Calculated properties

crystal	symmetry	theory	result
Rb2VTe3	#2	r2SCAN+rVV10	mean Bader basin volume (Rb) 30.4 Å³; mean Bader basin volume (V) 13.3 Å³; mean Bader basin volume (Te) 54.7 Å³
VPd6Cd	#123	r²SCAN	mean Bader basin volume (V) 9.9 Å³; mean Bader basin volume (Pd) 16.1 Å³; mean Bader basin volume (Cd) 14.7 Å³
CaAu3AlSn	C2/c	r²SCAN	mean Bader basin volume (Ca) 13.9 Å³; mean Bader basin volume (Au) 28.5 Å³; mean Bader basin volume (Al) 7.2 Å³; mean Bader basin volume (Sn) 23.9 Å³
LaCu2Sb2O4S2	#139	r2SCAN+rVV10	mean Bader basin volume (La) 17.2 Å³; mean Bader basin volume (Cu) 11.9 Å³; mean Bader basin volume (Sb) 17.9 Å³; mean Bader basin volume (O) 13.0 Å³; mean Bader basin volume (S) 22.3 Å³
MgCoF6	#148	r2SCAN+U	mean Bader basin volume (Mg) 4.6 Å³; mean Bader basin volume (Co) 6.1 Å³; mean Bader basin volume (F) 13.1 Å³
high-temperature barium metasilicate	-	r²SCAN	mean Bader basin volume (Ba) 25.5 Å³; mean Bader basin volume (Si) 2.8 Å³; mean Bader basin volume (O) 17.4 Å³
Ba4PdO6	#167	r²SCAN	mean Bader basin volume (Ba) 23.7 Å³; mean Bader basin volume (Pd) 11.2 Å³; mean Bader basin volume (O) 14.3 Å³
BaTa2N4	#9	r²SCAN	mean Bader basin volume (Ba) 28.6 Å³; mean Bader basin volume (Ta) 12.7 Å³; mean Bader basin volume (N) 20.4 Å³
YRhSn	#62	r²SCAN	mean Bader basin volume (Y) 16.0 Å³; mean Bader basin volume (Rh) 24.1 Å³; mean Bader basin volume (Sn) 24.2 Å³
La8SiSe4S3	R-3m	r2SCAN+rVV10	mean Bader basin volume (La) 23.2 Å³; mean Bader basin volume (Si) 33.9 Å³; mean Bader basin volume (Se) 33.2 Å³; mean Bader basin volume (S) 28.6 Å³
Bi2CoPd3O8	#2	r2SCAN+U	mean Bader basin volume (Bi) 17.8 Å³; mean Bader basin volume (Co) 7.2 Å³; mean Bader basin volume (Pd) 13.9 Å³; mean Bader basin volume (O) 10.8 Å³
La8Ge5Bi	#82	r²SCAN	mean Bader basin volume (La) 25.3 Å³; mean Bader basin volume (Ge) 36.2 Å³; mean Bader basin volume (Bi) 42.5 Å³